Calculated properties

r2SCAN run on amorphous InGaZnO4, O atom (bonded to 1 In, 1 Ga and 2 Zn; 2.39 Å from the defect) at an O vacancy holding one H (charge +1; as H on metal; the missing O was bonded to 1 In, 2 Ga and 1 Zn; nearest metals Zn at 2.0 Å, Ga at 2.2 Å, In at 2.3 Å, Zn at 3.3 Å and Ga at 3.4 Å) (remark: such values missed their lab check; a learned potential made the glass; includes a lasting rearrangement of the glass) finished: C_Q (e²qQ/h) of ¹⁷O = 3.65 MHz, EFG asymmetry parameter η = 0.45